First-principles data

Cr3Si(110)/YPt2(110) | r2SCAN+rVV10 | work of separation (WoS) 4.29 J/m^2 | shortest interatomic distance across the interface 2.42 Å | contact potential difference (CPD) -0.16 eV
CoS2(100)/Sb2S3(100) | r2SCAN+rVV10 (remark: this method failed a lab check: work of separation) | work of separation (WoS) 0.29 J/m^2
Pm-3m ThTe(110) on Fd-3m YNi2(100) | r2SCAN+rVV10 | work of separation (WoS) 2.51 J/m^2 | shortest interatomic distance across the interface 2.49 Å | contact potential difference (CPD) -1.34 eV
In0.3125Al0.6875As0.5625P0.4375/In0.1875Ga0.8125As on GaAs(001) | HSE06 + spin-orbit coupling | CBO (In0.1875Ga0.8125As relative to In0.3125Al0.6875As0.5625P0.4375) -0.324 eV | VBO (In0.3125Al0.6875As0.5625P0.4375 relative to In0.1875Ga0.8125As) -0.591 eV | computed energy gap of In0.3125Al0.6875As0.5625P0.4375 1.949 eV | computed energy gap of In0.1875Ga0.8125As 1.035 eV
Cu6Sn5(001)/ZnSiAs2(100) | r2SCAN+rVV10 (remark: this method failed a lab check: work of separation) | work of separation (WoS) 1.10 J/m^2
Ga(010) on a TaN-ended TaN(11−21) (ε-TaN type) substrate | r2SCAN+rVV10 | interfacial cleavage energy 2.33 J/m^2 | work of adhesion (capped at twice the metal surface energy) 2.33 J/m^2 | interlayer distance at the interface 1.85 Å
Au(001) on a BaO-ended cubic perovskite-type BaTiO3(001) substrate | r2SCAN+rVV10 with HSE06 band edges | φBn 2.37 eV
K3P(10-10) covered by Ti3Ge(101) | r2SCAN+rVV10 with HSE06 band edges (remark: this method failed a lab check: a barrier's change between two metals on one substrate) | φBn 0.03 eV | φBp 0.84 eV
PtSi(101)/AgAlSe2(110) | r2SCAN+rVV10 (remark: this method failed a lab check: work of separation) | work of separation (WoS) 1.28 J/m^2
In0.3125Al0.625Ga0.0625P/In0.5Ga0.5As0.25P0.75 (substrate: GaAs(110)) | HSE06 + spin-orbit coupling | CBO (In0.5Ga0.5As0.25P0.75 relative to In0.3125Al0.625Ga0.0625P) -0.036 eV | VBO (In0.3125Al0.625Ga0.0625P relative to In0.5Ga0.5As0.25P0.75) -0.506 eV | computed energy gap of In0.3125Al0.625Ga0.0625P 2.190 eV | computed energy gap of In0.5Ga0.5As0.25P0.75 1.648 eV
Al(001) on a spinel-type ZnAl2O4(001) substrate | r2SCAN+rVV10 (remark: this method failed its lab check) | interfacial cleavage energy 1.10 J/m^2 | work of adhesion (capped at twice the metal surface energy) 1.10 J/m^2 | contact angle θ 95 °
WSi2N4/HfNCl heterobilayer | r2SCAN+rVV10 | Eb 17.71 meV/Å^2 | van der Waals gap 3.256 Å | interface dipole 0.011 eV
P63/mmc YCuO2(11-22) on Fm-3m SnF3(100) | r2SCAN+rVV10 with HSE06 band edges | VBO (YCuO2 relative to SnF3) 1.78 eV | CBO (YCuO2 relative to SnF3) 1.74 eV
SrHCl(001)/Cu3VSe4(100) | r2SCAN+rVV10 | shortest interatomic distance across the interface 2.38 Å
LaOBr(001)/Lu2O3(110) | r2SCAN+rVV10 with HSE06 band edges | VBO (LaOBr relative to Lu2O3) -1.71 eV | CBO (LaOBr relative to Lu2O3) -2.40 eV
substitutional Sn on the Ge or Si site at the SiO2/Si0.5Ge0.5(001) heterointerface, 1.62·10¹⁴ at./cm² | HSE06 (remark: an idealized interface; this method failed its lab check) | bulk-to-interface segregation energy ΔE_seg (Si0.5Ge0.5 bulk reference) -0.12 eV | dopant-induced potential step at the SiO2/Si0.5Ge0.5 interface (positive when SiO2 bands rise relative to Si0.5Ge0.5) -0.01 eV
Cu2SnTe3(121)/Rb2Se(111) | r2SCAN+rVV10 (remark: this method failed a lab check: work of separation) | work of separation (WoS) 0.57 J/m^2
BaF2(110)/Fe(110) | r2SCAN+rVV10 (remark: this method missed its lab check) | out-of-plane high-frequency dielectric constant of the film 2.30
crystalline ReTa on an Al2O3 substrate, with 4.5 O/nm² at the interface | r2SCAN with HSE06 band edges (remark: a learned potential made the glass; doubtful) | φBp 3.751 eV
crystalline NbTiN2 on a HfO2 substrate, with 2 O/nm² at the interface | r²SCAN (remark: a learned potential made the glass; this method failed its lab check) | gate electrode EWF 4.359 eV
P42/n Ag4SiO4(101) on Pnma GeS(100) | r2SCAN+rVV10 | work of separation (WoS) 0.99 J/m^2 | shortest interatomic distance across the interface 1.92 Å | interface dipole 0.12 eV
TiAl(101) on a MnP-type NiGe(111) substrate | r2SCAN+rVV10 | interlayer distance at the interface 2.02 Å
TiN(001) on a B-type pentoxide-type Ta2O5(111) substrate | r2SCAN+rVV10 (remark: this method failed a lab check: a work of adhesion's change between two substrates) | interfacial cleavage energy 1.34 J/m^2 | work of adhesion (capped at twice the metal surface energy) 1.34 J/m^2 | contact angle θ 104 °
Si0.9Sc0.1O1.95/single-layer WS2 interface | r²SCAN (remark: a learned potential made the glass; this method failed its lab check) | dielectric film density 2.341 g/cc | gate dielectric optical permittivity ε_opt 2.259